polar orthorhombic zirconia, interstitial F atom (Fᵢ)
functional: r2SCAN with HSE06 band edges
remark: a lower state may be missing; the guest may have taken a host atom's site; a further charge may be stable
highest stable charge state: 1 e

Zn2SnO4 (P4122), Br on O's site, on the 8d site with 3 Zn + 1 Sn neighbours at a mean 2.04 Å
functional: DD-RSH-CAM
remark: a further charge may be stable; this method missed its lab check
highest stable charge state: 1 e
lowest stable charge state: 0.00 e

CuAu-ordered Ga₀.₅Al₀.₅As, Ga-site Mg (Mg_Ga), atomically ordered alloy
functional: r2SCAN with HSE06 band edges
remark: this method missed its lab check
highest stable charge state: 0.00 e
lowest stable charge state: -1 e

cubic boron arsenide, interstitial H atom (Hᵢ)
functional: DD-RSH-CAM
remark: not checked against measurements
highest stable charge state: 1 e
lowest stable charge state: -1 e

wurtzite CdSe (P63mc), Ta on Cd's site
functional: r2SCAN+rVV10 with HSE06 band edges
remark: a further charge may be stable
highest stable charge state: 3 e
lowest stable charge state: 0.00 e

greenockite (cadmium sulfide), Cd-site W (W_Cd)
functional: DD-RSH-CAM
remark: a charge may not be stable
highest stable charge state: 4 e

cristobalite-like germanium diselenide (#122), Se-site Sn (Sn_Se)
functional: r2SCAN+rVV10 with HSE06 band edges
remark: a further charge may be stable
highest stable charge state: 2 e
lowest stable charge state: -2 e

tetragonal perovskite barium titanate, Ba-site In (In_Ba)
functional: HSE06
remark: the perfect host is probably unstable at 0 K; this method missed its lab check
highest stable charge state: 1 e
lowest stable charge state: -1 e

corundum-type gallium oxide, Ga-site C (C_Ga)
functional: HSE06
remark: this method missed its lab check
highest stable charge state: 1 e
lowest stable charge state: 0.00 e

monoclinic arsenic triselenide, interstitial N atom (Nᵢ)
functional: DD-RSH-CAM
remark: a further charge may be stable; a lower state may be missing; this method missed its lab check
highest stable charge state: 0.00 e
lowest stable charge state: -1 e

zinc-blende GeSi (F-43m), interstitial Al
functional: r2SCAN with HSE06 band edges
remark: a lower state may be missing
highest stable charge state: 1 e
lowest stable charge state: 0.00 e

ζ-niobium pentoxide, interstitial Ta atom (Taᵢ)
functional: r2SCAN with HSE06 band edges
remark: a lower state may be missing; a further charge may be stable; the guest may have taken a host atom's site
highest stable charge state: 5 e

gallium arsenide, interstitial P atom (Pᵢ)
functional: DD-RSH-CAM
remark: a lower state may be missing; this method missed its lab check
highest stable charge state: 1 e
lowest stable charge state: -1 e

zinc blende silicon carbide, C-site H (H_C)
functional: DD-RSH-CAM
remark: a further charge may be stable
highest stable charge state: 3 e
lowest stable charge state: 0.00 e

cubic carbon (#227), Co substitutional (Co_C)
functional: DD-RSH-CAM
remark: this method missed its lab check
highest stable charge state: 1 e
lowest stable charge state: -2 e

2H-tungsten diselenide, Se-site As (As_Se)
functional: HSE06
remark: not checked against measurements
highest stable charge state: 0.00 e
lowest stable charge state: -1 e